LaZn3Al (I4mm) by LDA → formation energy -0.37 eV per atom